symmetrically dimerized bare diamond(100)(2×1) surface, C atom (bonded to H, N and C) of intact adsorbed pyridine, surface concentration Γ = 0.99 nm⁻² by r²SCAN ΔSCF on r²SCAN+rVV10 geometries => binding energy E_b of the carbon 1s level with respect to the vacuum level of the surface without adsorbates (calibrated to one measured line) 291.02 eV, C 1s binding energy shift relative to the substrate peak 0.07 eV, initial-state part of BE(C 1s) − BE(substrate C 1s) -0.58 eV, C 1s final-state shift vs. the substrate line 0.65 eV
bixbyite indium oxide, vacancy-mediated Sc diffusion on the In sublattice, path: the lowest for long-range travel, charge -3 by r²SCAN (remark: a rival form or path lies close; not checked against measurements) => migration volume (positive if pressure raises the barrier) 1.9 Å3, strain derivative of the migration barrier for biaxial strain in the (001) plane (tensile positive), minimum over orientations -117 meV/%, biaxial strain sensitivity of the activation energy for migration, (001) plane, tension positive, signed maximum over orientations 117 meV/%, lowest (signed) strain coefficient of the migration energy among orientations, under uniaxial tension along [110] -42 meV/%, upper limit over orientations of the slope of hopping barrier versus tensile strain, uniaxial loading along [110] 66 meV/%